| formula | space group | case | theory | remark | result |
|---|---|---|---|---|---|
| aqueous equilibrium [WO3(OH)]⁻ + C2H4O2 + H2O ⇌ [WO2(C2H3O2)(OH)2(H2O)]⁻ | - | ligand, in any protonation state: acetate | ωB97M-V/C-PCM//B3LYP-D4 with no outer waters | not checked against measurements, and ωB97M-V/SMD's mean absolute error on binding constants is 8.1 log units | log K at 25 °C 2.2 |
| *SiHCl3 → *SiHCl2 + *Cl on t-MoSi2(112) (tetragonal phase, Si-terminated) | - | - | harmonic transition-state theory on RPBE//rev-vdW-DF2 | the reactant is unbound in this method, so this means little | log10 of the forward rate constant in s⁻¹ at 200 °C 4.0; log10 of the forward rate constant in s⁻¹ at 300 °C 5.5; log10 of the forward rate constant in s⁻¹ at 400 °C 6.5 |
| Nb_W defect in freestanding single-layer 2H-WS2 at −2% biaxial strain | - | - | rev-vdW-DF2 | depends on the cell's size; a carrier spreads over the cell; such values missed their lab check | acceptor ionization energy (0/-1) 0.49 eV; transition level ε(0/-1) measured down from the CBM 1.39 eV; (0/-1) charge transition level relative to the vacuum level -5.36 eV |
| Sb3 Zn1 Zr5 | P63/mcm, #193 | r2SCAN-relaxed structure | PBEsol | - | Sharvin conductance per unit area through the (0001) plane 0.301 ×10¹⁵ S/m²; Sharvin conductance per unit area through the (10-10) plane 0.262 ×10¹⁵ S/m²; Sharvin conductance per unit area through the (11-20) plane 0.262 ×10¹⁵ S/m²; Sharvin conductance per unit area through the (10-11) plane 0.303 ×10¹⁵ S/m² |
| the first transition state in the aqueous oxidation of the Si-Si bond of SiH2F-SiH3 (a cluster model of silicon) by H2O2 | - | 3 further explicit waters, etchant at 1 mol/L, multistep oxidation; at this point: Si-O forms and 2 H transfers | B3LYP-D4/C-PCM | - | distance between the central Si and the leaving Si 2.358 Å; imaginary frequency magnitude 508 cm^-1; internuclear distance of the nascent Si–O bond 1.919 Å; forming bond–leaving group bond angle 92 deg |
| amorphous oxide with a metal composition of In:Ga:Zn = 2:1:3 | - | Zn atom (neighbours O at 1.93, 1.95, 1.98 and 2.36 Å; H at 1.78 Å; nearest metal Zn at 2.69 Å; 1.78 Å from the defect) at interstitial H (charge 0; as H on metal; nearest metals Zn at 1.7 Å, Zn at 1.8 Å, Zn at 2.1 Å, Zn at 3.5 Å and Ga at 3.5 Å) | LAK on r2SCAN geometries | a learned potential made the glass; the structure isn't a minimum in HSE06; this form is never the stable one in HSE06 | spin-up minus spin-down s-electron count in the atomic PAW sphere -0.008 electrons; p-orbital spin population in the atom's PAW sphere -0.006 electrons; on-site d spin population (PAW sphere) 0.051 electrons |
| threefold-coordinated N with a dangling bond (bonded to three Ga) near the Al2O3/Al0.25Ga0.75N(0001) interface | - | 1.0 Å into the Al0.25Ga0.75N from interface 2, the N face, (000-1), of Al0.25Ga0.75N against Al2O3, total charge +1, reaction: among the atoms of N-H + H on an anion, a step that breaks N-H and O-H and forms N-H and O-H | r²SCAN | one path at one site in one model; a more direct path may be much lower; a higher saddle may be missing; only H's modes are counted; not checked against measurements | forward-barrier shift from zero-point motion with hydrogen -0.038 eV; ZPE correction to Ea,fwd with D in place of H -0.027 eV; zero-point contribution to the barrier of the back reaction with hydrogen -0.038 eV; zero-point correction to the reverse barrier with deuterium -0.027 eV; zero-point energy of the products minus that of the reactants, with hydrogen 0.000 eV; ZPE correction to ΔE_rxn with D in place of H 0.000 eV |
| the gas-phase dissociation Rh(MeCp)(CO)2 → Rh(MeCp)(CO) + CO | - | - | r2SCAN-D4//ωB97X-D3(BJ) | not checked against measurements; a ground state's spin is unsure | bond dissociation energy (BDE) at 0 K 2.56 eV |
| one nitrogen atom introduced into the amorphous TiSi structure | - | not ZPE-corrected, mean across cells | RPBE on rescaled r2SCAN geometries | not checked against measurements; a site's energy may be too low, if the glass itself settled; for H in metallic glasses such barriers are mostly above the measured ones; a learned potential made the glass | Ea for diffusion 2.13 eV |
| near-interfacial H_i defect in an a-SiO2/a-InGaZnO4 stack | - | z = 5.3 Å into a-InGaZnO4 (z = 0 at interface 1), nearest bonded atoms 1 O at q = +1 and 1 Ga at q = -1 | HSE06 | one site in one model; one charge is only metastable; the glass itself may hold the carrier; this method missed its lab check | (+1/-1) charge transition level above the VBM of amorphous InGaZnO4 3.50 eV; energy from the +1/-1 transition level up to the amorphous InGaZnO4 CBM -0.87 eV; (+1/-1) charge transition level above the VBM of amorphous SiO2 3.86 eV; energy from the +1/-1 transition level up to the amorphous SiO2 CBM 3.62 eV |
| one Mg atom on a perfect, vacancy-free 1H-MoTe2 ML sheet (freestanding) | - | - | r2SCAN+rVV10 | not checked against measurements | Eb for penetration through the sheet, from the landing site 1.89 eV |
| the reaction CH3NC* → CH3N* + C* on Al-terminated RuAl(100) | - | - | rev-vdW-DF2 | not checked against measurements | reaction energy relative to isolated adsorbed species, without coadsorbate interactions 0.48 eV |
| thermal ALD Rh on Rh(211), pulse sequence Rh(CH2CHCH2)(CO)2 → O2 → H2 | - | doses: 10 Pa for 2 s then 100 Pa for 10 s then 100 Pa for 10 s, with 5 s purges | a mean-field microkinetic model on RPBE//rev-vdW-DF2 (worse than guessing on published processes) | this model missed its lab check; every site acts as a step edge in the model; the precursor already loosens a ligand as it lands; the model has no sink for the precursor's carbon, so any that stays limits growth; saturation is unsure, as dense layers rebuild the surface; the window has gaps; near this end, the cycles swing, perhaps falsely, and their mean is taken | lower bound of the atomic layer deposition temperature window, scanned over 50–400 °C 50 °C |
| amorphous Si3N4 film surface with NH2 and NH site densities of 4.3 and 4.3 nm⁻², respectively | - | H2O adsorbed on a full inhibitor layer of hexafluoroacetylacetone (enol) (bound by Hhfac + NH2* → C5HO2F6* + NH3; 1.7 per nm²), A = 1.16 nm² per cell | r2SCAN+rVV10 | one patch of a glass that a learned potential made; the slab has a lower form | closest approach of the molecule's H to any surface N atom 2.25 Å; closest approach of the molecule's O to any surface H atom 2.20 Å; Bader charge of the adsorbate -0.01 e |
| amorphous oxide with a metal composition of In:Ga:Zn = 3:1:2 | - | Zn atom (bonded to 4 O at 1.86 to 2.05 Å), pristine structure from quench run 5 | r²SCAN | such values missed their lab check; a learned potential made the glass | zinc-67 quadrupolar coupling C_Q -26.1 MHz; ηQ 0.48 |
| amorphous oxide with a metal composition of In:Ga:Zn = 3:2:1 | - | O atom (bonded to 1 In, 1 Ga and 2 Zn at 1.94 to 2.17 Å), pristine structure from quench run 1 | LAK on r2SCAN geometries | such values missed their lab check; a learned potential made the glass; the sign means little, as η is near 1 | electric quadrupole coupling constant C_Q of the O-17 nucleus 3.32 MHz |
| aqueous GeH(GeH3)2–H + F⁻ reaction (Ge–H scission, cluster model of germanium) | - | 6 extra explicit H2O, [etchant] = 1 M, direct route, no adduct | ωB97M-V/C-PCM//B3LYP-D4 | this method missed its lab check | Gibbs free energy of the reactant complex relative to the separated reactants at 25 °C 43.7 kJ mol⁻¹; relative Gibbs free energy of the TS for Ge–F formation, Ge–H cleavage and H transfer at 25 °C (separated reactants = 0) 167.4 kJ mol⁻¹; Gibbs free energy change from the separated reactants to the product complex at 25 °C 43.0 kJ mol⁻¹ |
| one oxygen atom introduced into the amorphous Ta4N5 structure | - | in one cell, at the highest saddle of the easiest endless path, with nearby atoms Ta 1.99, Ta 2.04, Ta 2.18, Ta 2.34 Å away, without zero-point energy | r²SCAN | not checked against measurements; a most stable site has a host atom moved to another place, and a lower one may have been missed; a lower path may have been missed; for H in metallic glasses such barriers are mostly above the measured ones; a learned potential made the glass | Ea for diffusion 3.70 eV |
| NiAl(110) at zero adsorbate coverage | - | etch step HBr(g) → Br (on 1 Al and 2 Ni) + H (on 1 Al and 1 Ni) (HBr breaking its H-Br bond), surface area of 0.92 nm² per cell | rev-vdW-DF2//r2SCAN+rVV10 | not checked against measurements | E_ads before reaction (negative = bound) -0.28 eV; energy of reaction, separated reactants to product -1.37 eV |
| non-crystalline Ga-Zn oxide of metal composition Ga:Zn = 1:5 | - | O atom (neighbours Ga at 1.87 Å (which has 4 O), Zn at 1.93 Å (3 O), Zn at 2.00 Å (3 O), Zn at 2.11 Å (4 O); 2.87 Å from the defect) at an O vacancy (charge +1; the missing O was bonded to 4 Zn; nearest metals Zn at 1.8 Å, Zn at 2.1 Å, Zn at 2.3 Å, Zn at 2.5 Å and Zn at 3.4 Å) | r²SCAN | not checked against measurements; a learned potential made the glass; this form is never the stable one in HSE06 | oxygen-17 isotropic hyperfine coupling (HFC) -76.0 MHz; principal value of A(¹⁷O) with the smallest magnitude -65.0 MHz; intermediate-magnitude principal component of the oxygen-17 hyperfine interaction -66.0 MHz; principal ¹⁷O hyperfine coupling constant of largest magnitude -96.0 MHz |
| Rh(CH3)(CO)2 adsorbed on Al/Rh-terminated RhAl(110) | - | - | rev-vdW-DF2 | - | closest Rh(ads)–Al(surf) contact 2.41 Å; shortest bond between an Rh atom of the adsorbate and an Rh atom of the surface 2.80 Å; closest C(ads)–Rh(surf) contact 2.12 Å; longest intra-adsorbate Rh-C bond length 2.14 Å; longest intra-adsorbate C-H bond length 1.10 Å; carbon–oxygen bond length in the adsorbate 1.17 Å |
| reaction H2* + F* → HF* + H* on Si/Ti-terminated C54-TiSi2(131) (axes a < b < c) | - | - | RPBE//rev-vdW-DF2 | - | energy barrier measured from the isolated adsorbed reactants 1.55 eV |
| (Lu,Nb)-codoped HfO2 in the non-polar Pbcn phase, with Lu on 12.5% and Nb on 12.5% of cation sites | - | fully relaxed, single Hf24Lu4Nb4O64 SQS | HSE06 on r2SCAN+rVV10 geometries | not checked against measurements | shift of the highest occupied level from its position in the polar Pca2_1 phase, using anion alignment -0.35 eV; conduction-band-minimum shift from the polar Pca21 phase's value, anion-aligned 0.27 eV |
| layer of H adatoms on the Si-terminated HfSi(210) surface (b < c < a setting) | - | in-plane cell area 1.07 nm² | rev-vdW-DF2 | - | work function at a coverage of 7.5 per nm² 4.49 eV; layer-averaged Bader charge of the adsorbates at a surface density of 7.5 nm⁻² -0.51 e; work function at a coverage of 13.1 per nm² 4.60 eV; layer-averaged Bader charge of the adsorbates at a surface density of 13.1 nm⁻² -0.52 e; work function at a coverage of 15.0 per nm² 4.61 eV; layer-averaged Bader charge of the adsorbates at a surface density of 15.0 nm⁻² -0.53 e |